First-principles data

With r2SCAN meta-GGA, we obtain for tetragonal Pd1 Ru2 Y3 (P4/mmm) a ħω_p (intraband, unscreened) of 4.62 eV, a smallest eigenvalue of the unscreened plasma frequency tensor of 4.28 eV, a first (lowest) plasmon energy of 11.41 eV, a localized surface plasmon resonance quality factor −ε1/ε2 at 633 nm of 0.27, a solar energy absorption of an opaque layer of 41 % and a VLT (10 nm film) of 36 %. Calculations on tetragonal Au3 Nb1 Zn2 (P4/mmm) with r2SCAN meta-GGA yield a ħω_p (intraband, unscreened) of 6.67 eV, a smallest eigenvalue of the unscreened plasma frequency tensor of 4.98 eV, a first (lowest) plasmon energy of 11.94 eV, a localized surface plasmon resonance quality factor −ε1/ε2 at 633 nm of 0.34, a solar energy absorption of an opaque layer of 30 % and a VLT (10 nm film) of 30 %.